Simulation summary

compound  symmetry  functional  result
La7Zr  Fm-3m, cubic  DFT-r2SCAN  plasma energy ħω_p 2.77 eV; root-mean-square Fermi velocity 2.48 ×10⁵ m/s; ρλ 17.8 ×10⁻¹⁶ Ω m²
Sr2Zn2Ga  C2/m, monoclinic  DFT-r2SCAN  plasma energy ħω_p 3.10 eV; root-mean-square Fermi velocity 4.15 ×10⁵ m/s; ρλ 22.8 ×10⁻¹⁶ Ω m²; minimum plasma energy ħω_p 2.06 eV; plasma frequency along the direction where it is highest 3.83 eV; resistivity–mean free path product along the best axis 15.2 ×10⁻¹⁶ Ω m²